DFT results

Formula, Space group, Theory, Result
rhombohedral PbPdB2O6, R-3, r²SCAN, volume per atom 11.6 Å³/atom
monoclinic KCsGeSe2S, C2/m, r2SCAN+rVV10, Ge 4p electron count per atom (filled states) 2.3; Se 4p electron count per atom (filled states) 4.7; band center ε_4p − E_VBM of occupied Se states -1.53 eV; S 3p electron count per atom (filled states) 4.9; band center ε_3p − E_VBM of occupied S states -1.45 eV
rhombohedral Sn2NiBa, R-3m, r²SCAN, Ba 5p electron count per atom (filled states) 6.0; EF-referenced center of mass of the occupied Ba 5p partial DOS -13.97 eV; Ni 3d electron count per atom (filled states) 9.0; EF-referenced center of mass of the occupied Ni 3d partial DOS -1.51 eV; Sn 5s electron count per atom (filled states) 1.6; EF-referenced center of mass of the occupied Sn 5s partial DOS -7.27 eV
RbRhAs, P4/nmm, r2SCAN+rVV10, absorption cross section per unit volume of a small sphere in water from 400 to 700 nm 19 μm²/μm³; absorption cross section per unit volume of a small sphere in water from 700 to 1350 nm 14 μm²/μm³
cubic K6O5AsCl, F-43m, r²SCAN, average Bader volume of K 22.9 Å3; average Bader volume of As 8.3 Å3; average Bader volume of O 20.3 Å3; average Bader volume of Cl 50.4 Å3
monoclinic PaNiCsSe3, P21/m, HSE06, maximum absolute local magnetic moment on Ni (atomic-sphere integration) 0.94 μB; maximum absolute local magnetic moment on Pa (atomic-sphere integration) 0.86 μB
orthorhombic SnHf2, Cmmm, r²SCAN, bulk resistivity times mean free path along the axis where the product is largest 21.1 ×10⁻¹⁶ Ω m²
monoclinic ThB12H12, Cc, r²SCAN, electron effective mass at 27° from the normal to the bc plane 3.7 m0; me*[010] 4.1 m0; electron effective mass along an axis tilted 7 degrees from [10−1] 6.5 m0
monoclinic HfSrSi2O7, C2, r²SCAN, C11 297 GPa; C12 87.5 GPa; C13 106 GPa; C22 196 GPa; C23 123 GPa; C33 222 GPa
trigonal CdCuLiF6, P-31c, r²SCAN, magnetization M 0.00 μ_B/atom
TiWCo6, Cmmm, r²SCAN, formation energy per atom -0.01 eV atom⁻¹
MgNiPdAl, F-43m, r²SCAN, real part of the relative permittivity at 633 nm -4.6; imaginary dielectric function ε2(633 nm) 8.1
rhombohedral ZnPt2Y4, R-3m, r²SCAN, DOS at the Fermi level 0.54 per eV per atom
monoclinic CrLi3O4, Pc, r2SCAN+U, electron effective mass at 12° from the normal to the bc plane 5.7 m0; effective mass of electrons at an angle of 12° to the crystallographic c axis 7.4 m0
orthorhombic AuRuNb, Cmcm, r²SCAN, formation energy per atom -0.18 eV atom⁻¹
hexagonal AgCa2, P-62m, r²SCAN, absorption cross section per unit volume of a small sphere in water from 400 to 700 nm 60 μm²/μm³; absorption cross section per unit volume of a small sphere in water from 700 to 1350 nm 4.8 μm²/μm³